First-principles data

We ran DFT-PBEsol on a neutral S monovacancy (site 1 of 2) in BaLaMn$_2$S$_5$ [P4/mmm, tetragonal] (36-atom supercell) (remark: not the ground state) and found that its density of states N(E) averaged over approximately E$_F$ ± 0.4 eV is 0.354 states/eV per atom, its degree of spin polarisation around E$_F$ is -29.23 %, its total magnetization of the cell is 33.85 μB and its largest local spin magnetic moment μ$_{spin}$ is 3.695 μB.
We ran DFT-r2SCAN on Se substituting for S (next to 6 Hf) in HfZrCS [P-6m2] (1 in 8) and found that its density of states N(E) averaged over approximately E$_F$ ± 0.4 eV is 0.212 states/eV per atom.
We ran DFT-PBEsol on TiAlIr$_2$Co$_4$ [Pmm2, orthorhombic] and found that its density of states N(E) averaged over approximately E$_F$ ± 0.4 eV is 1.247 states/eV per atom, its degree of spin polarisation around E$_F$ is -28.06 % and its largest local spin magnetic moment μ$_{spin}$ is 1.102 μB.
We ran DFT-r2SCAN on B on the N site (next to 1 Mo and 5 W) in ZrW$_2$MoN$_2$ [P4mm, tetragonal] (x_B = 12.5%) and found that its density of states N(E) averaged over approximately E$_F$ ± 0.4 eV is 0.605 states/eV per atom.